formula & case & method & remark & result \\
\hline
a-SiO2 with an OH site density of 4.1 sites/nm² & reaction [C11H19O2]* + Ru(tmm)(CO)3 → [C11H19O2]Ru(tmm)(CO)2* + CO (Ru(tmm)(CO)3 = tricarbonyl(trimethylenemethane)ruthenium) at a full inhibitor layer of 2,2,6,6-tetramethyl-3,5-heptanedione (enol) (bound by Hthd + OH* → C11H19O2* + H2O; 1.4 per nm²), 1.45 nm² periodic slab model & rev-vdW-DF2//r2SCAN+rVV10 & not checked against measurements; an unconfirmed saddle; one patch of a glass that a learned potential made; the reference layer relaxed to a lower form; the slab has a lower form & TS energy relative to separated reactants 1.97 eV; Ea from the adsorbed state 2.47 eV \\
the reaction CHCH2CH2C* → CCH2CH2C* + H* on Ir(211) & - & r2SCAN+rVV10//rev-vdW-DF2 & not checked against measurements & energy of reaction with all species adsorbed separately -0.64 eV \\
gas-phase ion-pair formation e⁻ + AlCl3(PMe3) → AlCl3⁻ + PMe3⁺ + e⁻ & - & ωB97M-V//ωB97X-D3(BJ) & not checked against measurements & thermochemical threshold at 0 K 8.08 eV \\
amorphous In-Ga-Zn-O (In:Ga:Zn = 2:1:2) & O atom (bonded to 2 In, 1 Ga and 1 Zn; 3.74 Å from the defect) at an O vacancy holding one H (charge +1; as H on metal; the missing O was bonded to 1 In and 2 Ga; nearest metals Ga at 2.1 Å, Ga at 2.4 Å, In at 2.7 Å, Zn at 3.2 Å and Zn at 3.2 Å) & r2SCAN & such values missed their lab check; a learned potential made the glass & ¹⁷O NMR quadrupolar coupling parameter C_Q -2.89 MHz; EFG tensor asymmetry 0.85 \\
wz-GaN with Zr and compensating vacancies on 18.8% and 6.25% of the cation lattice sites, respectively & σ = 0, monodomain, single SQS configuration, Ga36Zr9N48 & PBEsol & the same calculation in r2SCAN+rVV10 missed its lab check & d33 3.8 pm/V; d31 -1.4 pm/V; d15 -5.6 pm/V; film piezoelectric modulus d33,f under substrate clamping, along c 2.85 pm/V \\
β-Si3N4(0001) surface with 6.0 NH2/nm² and 6.0 NH/nm² & reaction N-Hf(NMe2)3* + NH3 → N-Hf(NH2)(NMe2)2* + HNMe2 (co-reactant's ligand exchange; following N-H* + Hf(NMe2)4 → N-Hf(NMe2)3* + HNMe2; the grafted Hf is bonded to one NH and one NH2 of the surface), 1.50 nm² simulation cell & rev-vdW-DF2//r2SCAN+rVV10 & r2SCAN+rVV10 missed its lab check on barriers & activation barrier from the adsorbed state 0.88 eV; transition state energy with respect to the isolated reactants 0.22 eV; Ea,rev (from adsorbed products) 0.35 eV \\
one Pt atom on suspended graphene with a C mono-vacancy under 2% tensile biaxial strain & - & r2SCAN+rVV10 & not checked against measurements; leaving the opening costs more & penetration barrier through the sheet from the landing site 2.27 eV \\
V_O near the HfO2/Si(001) interface & 4.2 Å into amorphous HfO2 from interface 2, the lower (001) face of Si against HfO2, site bonded to 3 Hf & HSE06 & one site in one model; one charge is only metastable; the defect moves or rebonds away from this site; not converged with the cell's size; a lower structure may be missing; this method missed its lab check; includes rebonding & ΔQ between the relaxed geometries of charge states +2 and +1 16.5 amu^½ Å \\
amorphous In-Ga-Zn-O (In:Ga:Zn = 1:1:4) & Zn atom (bonded to 6 O; 3.35 Å from the defect) at an O vacancy holding one H (charge +1; as H on metal; the missing O was bonded to 1 In and 3 Zn; nearest metals Zn at 1.9 Å, Zn at 1.9 Å, Zn at 1.9 Å, In at 2.4 Å and Zn at 3.4 Å) & HSE06 on r2SCAN geometries & such values missed their lab check; a learned potential made the glass & ⁶⁷Zn C_Q 14.9 MHz \\
InGaZnO4 in the amorphous state & O atom (bonded to 1 In and 2 Ga; to 1 In, 2 Ga and 1 Zn without the defect; 2.72 Å from the defect) at an O vacancy holding one H (charge -1; as H on metal; the missing O was bonded to 1 In, 1 Ga and 1 Zn; nearest metals Zn at 2.0 Å, In at 2.1 Å, Ga at 2.2 Å, Ga at 2.6 Å and Ga at 2.9 Å) & HSE06 on r2SCAN geometries & such values missed their lab check; a learned potential made the glass; it may ionize in a larger cell; metals trap two of the electrons, and in HSE06 such forms are almost never as stable as charge +1 & ¹⁷O NMR quadrupolar coupling parameter C_Q 4.92 MHz \\
gas-phase fragmentation of HCOOH⁺ to H⁺ and neutral O2CH & parent molecule: formic acid & ωB97M-V//ωB97X-D3(BJ) & not checked against measurements & D(0 K) 7.07 eV \\
gaseous [WCl5]2 & - & PBE0-D3(BJ) & a ground state's spin is unsure & EBS − ET (broken-symmetry singlet vs triplet) 1.1 kJ/mol \\
the gas-phase abstraction NbCl5 + H → NbCl4 + HCl & - & ωB97X-D3(BJ) & - & S(products) − S(reactants) at 298 K and 1 bar 57.8 J/(mol K); zero-point energy difference (products minus reactants) 13.0 kJ/mol \\
C2H4_ad on the mixed Co–Si termination of CoSi(100) already covered by Si adatoms at an areal density of 15.4 nm⁻² & periodic surface cell of 1.17 square nanometres & rev-vdW-DF2 & the surface itself rearranges & shortest interfacial C–Si bond, adsorbate C to surface Si 1.91 Å; intramolecular C–H bond length of the adsorbed species 1.10 Å; C–C bond distance in the adsorbate 1.54 Å \\
reaction CCHCHC* → CHCHC* + C* on Mo/Si-terminated tetragonal MoSi2(110) & - & r2SCAN+rVV10//rev-vdW-DF2 & the same calculation in rev-vdW-DF2 missed its lab check; the surface itself rearranges; a much lower path may exist & activation energy (Ea) relative to the adsorbed reactant state 2.22 eV \\
amorphous In-Ga-Zn-O (In:Ga:Zn = 5:1:6) & O atom (bonded to 1 In and 3 Zn; 3.60 Å from the defect) at interstitial H (charge +1; as a hydroxyl; nearest metals Zn at 2.5 Å, Zn at 2.6 Å, In at 2.6 Å, In at 2.6 Å and In at 2.8 Å) & r2SCAN & such values missed their lab check; a learned potential made the glass & ¹⁷O NMR quadrupolar coupling parameter C_Q -2.79 MHz; EFG tensor asymmetry 0.33 \\